Calculated properties

formula & case & theory & remark & potential step at an n-type carrier density of 3×10¹³ cm⁻² [mV] \\
\hline
3L-MoSe$_{2}$ in the AbA-BcB-AbA configuration & sites lettered from the bottom, anions in capitals, doped by two symmetric gates, carriers at 300 K, atoms held fixed, steps are vacuum above minus below, each extrapolated to the plane midway between the outermost atoms & LDA & the same calculation in r2SCAN+rVV10 missed its lab check & 0.0 \\